Calculated properties

Calculations on a surface O atom (bonded to 2 Si, and to La of the adsorbate; 1.7 Å below the adsorbate-free surface's top heavy atom) beside the adsorbed product of the step La-O-H* + HfCl4 → La-O-HfCl3* + HCl (earlier: LaCp3 binds at O-H and loses Cp as CpH, then H2O replaces the grafted group's Cp with OH, releasing CpH (twice)) on silanol-terminated SiO2 (α-cristobalite, (101) face) with 4.9 single ≡Si–OH sites per nm² (adsorbate coverage of 0.61 per nm²) with r²SCAN ΔSCF on r²SCAN+rVV10 geometries (remark: its lab check passed, but had no case like this; the product may have lower forms) yield an O 1s core-electron binding energy (CEBE) from the adsorbate-free substrate's vacuum level on a scale anchored to one measured line of 538.27 eV, an O 1s CLS relative to the substrate component of 0.30 eV, a ΔBE_initial(O 1s) vs. substrate peak of 0.46 eV and an O 1s core-level shift from the substrate line (final-state part only) of -0.16 eV.